zinc phosphorus triselenide (#148) by r²SCANh => cell volume per atom 24 Å^3/atom
NiZrF6 (Fm-3m) by DFT (PBE) => cell volume per atom 16 Å^3/atom